First-principles data

Crystal, Case, Method, Remark, Result
cleavage of the Ge–O bond by HF in water for the Ge(OH)3-OSiH3 cluster model of oxidized SiGe, "3 additional explicit water molecules, 1 M etchant, associative mechanism", PBE0-D3(BJ)/SMD//B3LYP-D4, this method missed its lab check, largest free energy barrier at 25 °C measured from the reactants or any preceding minimum 34.8 kJ mol⁻¹; log10 of the Eyring rate constant per bond (s⁻¹) at 25 °C and 1 M etchant 6.7
reaction of aqueous OH⁻ with the arsenic-doped oxide model cluster SiF3-OAs(OH)2 that breaks the Si–O bond, "3 additional explicit water molecules, 1 M etchant, associative pathway, not the lowest path found", r2SCAN-D4/SMD//B3LYP-D4, this method missed its lab check, largest free energy barrier at 25 °C measured from the reactants or any preceding minimum 53.4 kJ mol⁻¹